Calculated properties

Task: estimate the scalar-relativistic r2SCAN result for a pair of neutral Sr and Ba atoms in vacuum (most stable electronic state found within the spin-unrestricted approach).
Answer: expectation value of S² (2.4 Å apart) 2.08, expectation value of S² (2.6 Å apart) 2.21, expectation value of S² (2.8 Å apart) 2.31, expectation value of S² (3 Å apart) 2.36, expectation value of S² (3.25 Å apart) 2.40 and expectation value of S² (3.5 Å apart) 2.43

Task: estimate the PBE0-D3(BJ)/SMD//B3LYP-D4 result for the splitting of the silicon model compound SiH(OH)2-SiH3 at the Si-Si bond by the HF2⁻ anion in water (microsolvated by 3 extra waters, 1 mol/L etchant, associative route) (remark: this method missed its lab check).
Answer: Gibbs energy of the product complex relative to the separated reactants (25 °C) -93.7 kJ/mol

Task: estimate the transition-state theory with Eckart tunneling on r2SCAN-D4//ωB97X-D3(BJ) result for the gas-phase abstraction GeCl2 + SiH3 → GeCl + SiH3Cl (remark: overstated, as the saddle lies below the reactants).
Answer: log10 of the rate constant in cm³ molecule⁻¹ s⁻¹ (100 °C, high-pressure limit) -9.4, log10 of the rate constant in cm³ molecule⁻¹ s⁻¹ (200 °C, high-pressure limit) -9.5, log10 of the rate constant in cm³ molecule⁻¹ s⁻¹ (300 °C, high-pressure limit) -9.8 and log10 of the rate constant in cm³ molecule⁻¹ s⁻¹ (400 °C, high-pressure limit) -10.2

Q: What does r2SCAN on r2SCAN+rVV10 geometries give for a surface Cu atom (bonded to 9 Cu, and to 2 C of the adsorbate; 0.1 Å above the adsorbate-free surface's top heavy atom) beside the adsorbed product of the step RuCp2 → Ru(C5H5)* + C5H5* on clean Cu(111) surface (1.14 nm⁻² coverage) (remark: the product may have lower forms)?
A: The Bader charge of Cu (ground state) is 0.11 e and the Bader charge of Cu (with the core hole, counting its charge) is 0.61 e.

Q: What does CCSD(T)//PBE0-D3(BJ) give for the gas-phase reaction GeMe3(nPr) → GeHMe3 + propene (remark: not checked against measurements)?
A: The reaction enthalpy at 298 K is 105.2 kJ/mol.

Q: What does PBEsol ΔSCF on r2SCAN+rVV10 geometries give for a surface O atom (bonded to H and Zn, and to Zn of the adsorbate; 0.6 Å above the adsorbate-free surface's top heavy atom) beside the adsorbed product of the step O-H* + ZnEt2 → O-ZnEt* + C2H6 on (0001)-oriented wurtzite-phase ZnO, surface-hydroxylated to 5.6 bridging OH groups/nm² (0.92 nm⁻² coverage) (remark: its lab check passed, but had no case like this; the slab has an unscreened polarization field; the slab's own field lowers the top's lines by roughly 0.2 eV against the substrate's; the product may have lower forms)?
A: The core-level O 1s binding energy (from the vacuum level of the adsorbate-free surface, calibrated to one measured line) is 534.74 eV and the core-level O 1s binding-energy shift (relative to the substrate's own line) is 1.22 eV.

Q: What does DFT (PBEsol) give for Ga-doped anatase TiO2 (3 Ga substituting for Ti and 1 interstitial Ga per 12 formula units) (lowest in energy of the arrangements tried, cell shape and volume relaxed, space group P1, parent anatase cell axes with a ≤ b) (remark: the same calculation in r2SCAN+rVV10 missed its lab check)?
A: The soft-mode frequency along a is 75 cm-1, the soft-mode frequency along b is 245 cm-1, the soft-mode frequency along c is 386 cm-1, the soft-mode share of the ionic permittivity along a is 0.34, the soft-mode share of the ionic permittivity along b is 0.23 and the soft-mode share of the ionic permittivity along c is 0.10.

Task: estimate the B2GP-PLYP-D3(BJ)//ωB97X-D3(BJ) result for gaseous SiH3(OCH2CF3) (name: (2,2,2-trifluoroethoxy)silane) (remark: not checked against measurements; the ion is at best metastable).
Answer: adiabatic electron affinity -0.77 eV and anion vertical detachment energy 1.11 eV

Task: estimate the scalar-relativistic r2SCAN result for a pair of neutral Ca and Zr atoms in vacuum (lowest-energy electronic state found).
Answer: highest occupied orbital energy (0.25 Å apart) -3.61 eV, highest occupied orbital energy (0.3 Å apart) -4.32 eV, highest occupied orbital energy (0.35 Å apart) -4.65 eV, highest occupied orbital energy (0.4 Å apart) -3.71 eV, highest occupied orbital energy (0.45 Å apart) -3.77 eV and highest occupied orbital energy (0.5 Å apart) -4.04 eV

Q: What does ωB97M-V/SMD//B3LYP-D4 give for the intermediate in the aqueous cleavage of the Si-C bond of Si(OH)3-CH2Cl (a cluster model of a low-k film, as made or after a plasma) by HF (3 further explicit waters, etchant at 1 mol/L, associative path; at this point: adduct)?
A: The Si-C Wiberg bond order (bond to the leaving group) is 0.71, the intrinsic atomic orbital charge on the central Si is 1.83 e, the intrinsic atomic orbital charge on the leaving C is -0.69 e and the Si-F Wiberg bond order (new bond) is 0.46.

Task: estimate the ωB97M-V/SMD//B3LYP-D4 with no outer waters result for the aqueous [NiCl(OH)(H2O)4] complex (octahedral triplet, two unpaired electrons).
Answer: HOMO energy -9.236 eV, LUMO energy (may be a diffuse state) 0.573 eV, continuum solvation energy -154.2 kJ/mol and dipole moment 2.51 D

Q: What does HISS give for the vacancy–C complex (V_Si–C_Si) in zinc-blende Si0.5Ge0.5 (alloy with ordered site occupancy, spin-only moment 1 μ_B at charge state +1, 0 μ_B at charge state 0) (remark: the same atoms are lower as another defect; the spin is unsure; may be a broken-symmetry spin state; such barriers missed their lab check, and real ones can be far lower)?
A: The classical capture barrier from the configuration-coordinate curves (hole capture at charge 0) is 0.06 eV and the Marcus capture barrier (hole capture at charge 0) is 0.04 eV.

Task: estimate the ωB97M-V//PBE0-D3(BJ) result for the gas-phase reaction ZnCl(NHtBu) → ZnCl(NH2) + Me2C=CH2 (remark: not checked against measurements).
Answer: activation enthalpy at 298 K (one step) 279.8 kJ/mol, Gibbs energy of activation at 298 K and 1 bar (one step) 280 kJ/mol, Gibbs energy of activation at 500 K and 1 bar (one step) 281 kJ/mol and Gibbs energy of activation at 700 K and 1 bar (one step) 282 kJ/mol

Q: What does TASK give for an O vacancy with added F near the interface of SiO2 on the polar faces of GaN (0.7 Å into amorphous SiO2 from interface 1 (Ga face, (0001), of GaN)) (remark: one site in one model; shallow levels aren't counted)?
A: The stable charge with the Fermi level at the VBM of GaN is 1 e and the stable charge with the Fermi level at the CBM of GaN is 0.00 e.

Q: What does r2SCAN+rVV10 give for the etch step (*Si)3Si• + CH3F(g) → (*Si)3SiF + CH3(g) (the dangling bond taking F from CH3F) on H/Si(111) at a coverage of one H on every top-layer Si atom (1.15 nm² supercell) (remark: this method missed its lab check on barriers; semilocal DFT tends to lower or remove radicals' barriers)?
A: The activation barrier (from the adsorbed state) is 0.73 eV, the transition-state energy (relative to the separated reactants) is 0.58 eV, the reverse barrier (from the adsorbed products) is 1.72 eV and the overall barrier (largest rise from any state to a later one, desorption included) is 0.73 eV.

Task: estimate the rev-vdW-DF2 on r2SCAN+rVV10 geometries result for the reaction P-O + H2O → P-OH + H-O of one molecule with one P-O bond in PSG with a cation fraction P/(P + Si) of 1/9 (model Si32P4O74) (at one 1.56 Å bond between the attacked P (bonded to 4 O) and the leaving O (bonded to 1 P and 1 Si, bond angle 153°), selected for its low transition state) (remark: barely checked against measurements; the glass is a bond-switching model; other bonds change too; probably about 0.2 eV too low, to judge by coupled cluster on molecules; the highest of 2 saddles; the H passes by way of another atom; a higher saddle may lie on the way).
Answer: transition-state energy (relative to the free gas and the empty glass) 0.82 eV and activation barrier (from the molecule's lowest state beside the bond) 1.20 eV

Q: What does DFT (r2SCAN) give for Si replacing Ga at an edge-type threading dislocation with an a-type Burgers vector in GaN (#186) (Burgers vector 1/3⟨11-20⟩, line along [0001], glide plane (1-100), core structure: 8 ring, one defect per 10.4 Å of line) (remark: this method missed its lab check in Si; the clean core has a lower form, which was corrected for)?
A: The binding energy to the dislocation (positive if they attract, Fermi level 0.5 eV above the valence band) is 1.05 eV and the binding energy to the dislocation (positive if they attract, Fermi level 2.03 eV above the valence band) is 1.74 eV.

Q: What does HSE06 ΔSCF on r2SCAN+rVV10 geometries give for a surface O atom (bonded to Si, and to Hf of the adsorbate; 0.2 Å above the adsorbate-free surface's top heavy atom) beside the adsorbed product of the step O-Hf(MeCp)2(OMe)* + H2S → O-Hf(MeCp)2(SH)* + MeOH (earlier: Hf(MeCp)2Me(OMe) binds at O-H and loses Me as CH4) on OH-terminated α-cristobalite SiO2(101) bearing 4.9 single Si–OH groups per square nanometer (0.61 nm⁻² coverage) (remark: its lab check passed, but had no case like this; the product may have lower forms)?
A: The core-level O 1s binding energy (from the vacuum level of the adsorbate-free surface, calibrated to one measured line) is 536.35 eV and the core-level O 1s binding-energy shift (relative to the substrate's own line) is -1.60 eV.

Task: estimate the harmonic transition-state theory on r2SCAN+rVV10//rev-vdW-DF2 result for the reaction Ru(cyclo[C(CHCH3)CHCHCHCHCH])(chd)* → Ru(chd)* + cyclo[C(CHCH3)CHCHCHCHCH]* on Ru(0001) (chd: 1,3-cyclohexadiene) (remark: the same calculation in rev-vdW-DF2 missed its lab check on barriers; close to its periodic image, so may depend on the cell's size; the barrier may be far too high, as the path may not begin at the reactant's lowest pose; no saddle, as the path falls straight to the products).
Answer: log10 of the forward rate constant in s⁻¹ (200 °C) 7.5, log10 of the forward rate constant in s⁻¹ (300 °C) 8.5, log10 of the forward rate constant in s⁻¹ (400 °C) 9.2 and log10 of the backward rate constant in s⁻¹ (300 °C, per site at unit coverages) 4.8

Task: estimate the DFT (r2SCAN) result for Cu on Ca's site in CaF2 (Fm-3m) (remark: this charge state isn't settled).
Answer: distance from the Cu atom to its nearest neighbour, F (charge 0) 2.00 Å, displacement of the Cu atom from the lattice site (charge 0) 0.02 Å, distance from the Cu atom to its nearest neighbour, F (charge -3) 2.63 Å and displacement of the Cu atom from the lattice site (charge -3) 1.17 Å

Task: estimate the rev-vdW-DF2 result for the band of the C-H stretch of CH3 bonded to N (the 2nd highest in wavenumber of 3 such; one mode per cell) at the reacting site after the step N-H* + HfCp(NMe2)3 → N-Hf(C5H5)(NMe2)2* + HNMe2 on (0001) surface of β-Si3N4 bearing 6.0 NH2 and 6.0 NH per square nanometer (1.5 nm² supercell) (remark: such values missed their lab check in r2SCAN+rVV10; the product may have lower forms).
Answer: harmonic wavenumber 3011 cm-1

Q: What does CCSD(T)//ωB97X-D3(BJ) give for the gas-phase reaction e + HfOF2 → HfF2 + O⁺ + 2e (remark: not checked against measurements; the spin-orbit correction may lower a closed shell slightly too much)?
A: The thermochemical threshold energy at 0 K is 20.25 eV.

Q: What does r2SCAN ΔSCF on r2SCAN+rVV10 geometries give for a C atom (bonded to 3 H and N; one of 8 alike) of intact adsorbed Hf(NMe2)4 on clean amorphous InGaZnO4 surface (0.86 nm⁻² coverage) (remark: not checked against measurements; one small patch, and a learned potential made the glass; partly dissociated, with a bond stretched by over 18%)?
A: The core-level C 1s binding-energy shift (relative to C bonded to 3 H and N in gaseous Hf(NMe2)4) is 0.52 eV, the initial-state part of the C 1s shift (relative to C bonded to 3 H and N in gaseous Hf(NMe2)4) is 1.42 eV and the final-state (screening) part of the C 1s shift (relative to C bonded to 3 H and N in gaseous Hf(NMe2)4) is -0.90 eV.

Q: What does HSE06-D3//r2SCAN+rVV10 give for SiH(NMe2)3 adsorbed on a free monolayer of MoS2 (molecular adsorption, coverage 0.72 nm⁻²) (remark: not checked against measurements)?
A: The adsorption energy (negative if bound) is -0.89 eV.